DFT results

According to HSE06@PBE, AlBN2 (space group R3m, #160) (+1% (0001) biaxial strain) has a calculated Eg of 4.51 eV.
According to PBE0@PBE, ordered Ge0.5Si0.5O2 (space group P6_3, #173) (under an applied pressure of 9 GPa) has a calculated Eg of 7.18 eV.